Computed values

## (100)-oriented tetragonal manganese molybdenum oxide MnMoO₄ surface in I4₁md
r2SCAN meta-GGA results
γ_surf: 0.41 J m⁻²

## (111)-oriented tetragonal calcium tin sulfide Ca₂SnS₄ surface in P-4
r²SCAN+rVV10 results
γ_surf: 0.57 J m⁻²

## (210)-oriented cubic Hf-V-Pd-Sn compound Hf₃VPd₄Sn₄ surface in P-43m
r2SCAN meta-GGA results
γ_surf: 1.72 J m⁻²

## (2-1-11)-oriented trigonal manganese chromium vanadium telluride MnCr₂VTe₆ surface in P-31m
r2SCAN meta-GGA results
γ_surf: 0.48 J m⁻²